[r2SCAN+rVV10] monoclinic Ba5Sb8S17 in C2/c, no. 15, 121Sb Mössbauer effect: average isomer shift relative to InSb = -5.01 mm/s
[r²SCAN] tetragonal Zr2PtGe2 in P4/mbm, no. 127: formation energy from the elements = -0.89 eV per atom
[r2SCAN+rVV10] monoclinic Ba2BiTe4 in C2/m, no. 12: interband imaginary permittivity ε″ at 0.5 eV = 20, interband imaginary permittivity ε″ at 0.75 eV = 6.8, interband imaginary permittivity ε″ at 1 eV = 5.9, interband imaginary permittivity ε″ at 1.25 eV = 17, interband imaginary permittivity ε″ at 1.5 eV = 12, interband imaginary permittivity ε″ at 2 eV = 6.8
[r²SCAN] monoclinic CeRuIn in C2/m, no. 12: Re ε_r at 633 nm wavelength = 5.8, imaginary part of the dielectric function at 633 nm = 18
[r2SCAN+rVV10] orthorhombic Sr2AgZrSe5 in Cmc2_1, no. 36: worst-axis ρ_0λ = 334 ×10⁻¹⁶ Ω m²
[r2SCAN+rVV10] trigonal BSeF in P3m1, no. 156: average partial charge on boron by Bader partitioning = 1.42 e, average partial charge on selenium by Bader partitioning = -0.55 e, average partial charge on fluorine by Bader partitioning = -0.87 e
[r²SCAN] monoclinic Sr2(CN2)BrCl in Cm, no. 8: energy above the convex hull = 6 meV per atom, atomization energy per atom = 5.07 eV per atom, mass per unit volume = 3.53 g/cm³
[r²SCAN] MnZn3 in P63/mmc: density of states at the Fermi energy = 0.39 per eV per atom
[r2SCAN+U+rVV10 shifted to the HSE06 gap] Na2MnBr2Cl2 in Cmmm: RI at 589 nm (along a) = 1.76, refractive index n along [010] at λ = 589 nm = 1.74, index of refraction for c-polarized light (589 nm) = 1.77
[r²SCAN] orthorhombic La3IrIn in Cmmm, no. 65: calculated E_gap with SO coupling = 0.00 eV
[r2SCAN+rVV10] SnBiSb2 in R-3m: principal EFG component V_zz at the Sn site = 0.51 ×10²¹ V/m², (V_xx − V_yy)/V_zz at the Sn site = 0.00, principal EFG component V_zz at the Bi site = 0.49 ×10²¹ V/m², (V_xx − V_yy)/V_zz at the Bi site = 0.00, absolute value of the nuclear quadrupole coupling constant of bismuth = 5.05 MHz, maximum bismuth nuclear quadrupole resonance (NQR) frequency = 0.842 MHz
[r²SCAN] orthorhombic Y2RhIrZn in Imm2, no. 44: single-crystal elastic constant C11 = 179 GPa, single-crystal elastic constant C12 = 89.5 GPa, single-crystal elastic constant C13 = 111 GPa, single-crystal elastic constant C22 = 189 GPa, single-crystal elastic constant C23 = 61.8 GPa, single-crystal elastic constant C33 = 206 GPa
[r²SCAN] hexagonal CeCuSi in P6_3/mmc, no. 194: volume scaling exponent of the magnetic moment = 0.39, bulk modulus −V(∂P/∂V) = 78.6 GPa
[r2SCAN+rVV10] orthorhombic Sr3ZnGa in Cmcm, no. 63: single-crystal elastic constant C11 = 53.5 GPa, single-crystal elastic constant C12 = 13.8 GPa, single-crystal elastic constant C13 = 8.8 GPa, single-crystal elastic constant C22 = 35.5 GPa, single-crystal elastic constant C23 = 13.6 GPa, single-crystal elastic constant C33 = 54.7 GPa
[r2SCAN+U] monoclinic CaV5O7 in P2_1/c, no. 14: electron effective mass along [101] = 4.5 mₑ, effective mass of electrons along the crystallographic b axis = 17 mₑ
[r²SCAN] hexagonal Sc6PtSe2 in P-62m, no. 189: spectral width of the hyperbolic regime = 0.00 eV, average imaginary part of the interband relative permittivity (800–2500 nm) = 32
[r2SCAN+rVV10] Cs3ZnI5 in Pnma: shear elastic modulus = 6.2 GPa, Young's modulus of elasticity = 15.9 GPa, Poisson's ratio (μ) = 0.28, mass per unit volume = 4.40 g/cm³, bulk modulus −V(∂P/∂V) = 11.9 GPa, A_U = 0.31
[r²SCAN] tetragonal CaScPd in P4/nmm, no. 129: bare conduction-electron plasma energy E_p = 3.22 eV, minimum principal-axis bare plasma energy ħω_p,min = 2.71 eV, lowest bulk plasmon energy = 10.47 eV, localized surface plasmon resonance quality factor −ε_1/ε_2 at 633 nm = 0.56, solar energy absorption of an opaque layer = 46 %, luminous transmittance T_lum for a 10 nm thin film = 44 %
[r²SCAN] triclinic La2Tc2O9 in P-1, no. 2: electron effective mass = 8.60 mₑ
[r2SCAN+rVV10] tetragonal CuGaBr4 in P-42c, no. 112: absolute value of the nuclear quadrupole coupling constant of gallium = 1.48 MHz, maximum gallium nuclear quadrupole resonance (NQR) frequency = 0.809 MHz, principal EFG component V_zz at the Br site = 35.2 ×10²¹ V/m², (V_xx − V_yy)/V_zz at the Br site = 0.64, absolute value of the nuclear quadrupole coupling constant of bromine = 263 MHz, maximum bromine nuclear quadrupole resonance (NQR) frequency = 140 MHz
[r2SCAN+rVV10] hexagonal CaLaTe2 in P6_3/mmc, no. 194: intensity reflection coefficient at 450 nm = 26 %, intensity reflection coefficient at 550 nm = 25 %, intensity reflection coefficient at 633 nm = 18 %, intensity reflection coefficient at 650 nm = 16 %
[r²SCAN] orthorhombic V2Ir5Pt in Amm2, no. 38: Fermi-level DOS projected onto V 3d orbitals (per eV per V atom) = 0.61, Fermi-level DOS projected onto Ir 5d orbitals (per eV per Ir atom) = 0.44, Fermi-level DOS projected onto Pt 5d orbitals (per eV per Pt atom) = 0.38
[r²SCAN] monoclinic La2Ir2In in C2/c, no. 15: average partial charge on lanthanum by Bader partitioning = 1.43 e, average partial charge on iridium by Bader partitioning = -1.38 e, average partial charge on indium by Bader partitioning = -0.11 e
[r²SCAN] orthorhombic LaRuGa in Pnma, no. 62: absolute value of the nuclear quadrupole coupling constant of ruthenium = 106 MHz, maximum ruthenium nuclear quadrupole resonance (NQR) frequency = 31.0 MHz, principal EFG component V_zz at the Ga site = 5.33 ×10²¹ V/m², (V_xx − V_yy)/V_zz at the Ga site = 0.74, absolute value of the nuclear quadrupole coupling constant of gallium = 22.1 MHz, maximum gallium nuclear quadrupole resonance (NQR) frequency = 12.0 MHz